DFT results

near-interfacial V_O defect containing 2 added H atoms, a-Al2O3 on a-In3GaZn2O8, 0.4 Å into the amorphous In3GaZn2O8 from interface 1 by HISS (remark: one site in one model; shallow levels aren't counted; the passivant doesn't stay bonded at the defect) -> stable defect charge at EF − EV = 0, with EV that of a-In3GaZn2O8 4 e, defect charge state with the Fermi level at the conduction band edge of amorphous In3GaZn2O8 2 e
an O vacancy near the interface of amorphous HfO2 on amorphous In3GaZn2O8, 1.7 Å into the amorphous In3GaZn2O8 from interface 1, at a site bonded to 1 Ga + 2 In + 1 Zn by DFT-HSE06 (remark: one site in one model; shallow levels aren't counted; a nearby site is lower; a lower state of another sort isn't counted; a lower structure may be missing) -> stable defect charge at EF − EV = 0, with EV that of a-In3GaZn2O8 2 e, defect charge state with the Fermi level at the conduction band edge of amorphous In3GaZn2O8 0.00 e